crystal & symmetry & case & theory & volume per atom [A^3/atom] \\
\hline
tetragonal In₇GaSb₈ & P4̄m2, No. 115 & +0.8% [110] uniaxial strain & r2SCAN meta-GGA & 34.5 \\